Simulation summary

compound & case & theory & remark & shortest adsorbate–surface Br–Zr distance [Å] & maximum bond length r$_{max}$(Br–Zr_surf) [Å] & height above the topmost non-hydrogen atom of the adsorbate-free surface [Å] \\
\hline
pristine monoclinic ZrO$_{2}$($\bar{1}$11) & Br atom (bonded to 2 Zr of the surface) of reacted SiBr4 (split into Br3Si (on O and Zr) and Br (on Zr)), surface coverage 0.75 nm⁻² & r²SCAN+rVV10 & other products may be lower & 2.74 & 3.22 & 1.1 \\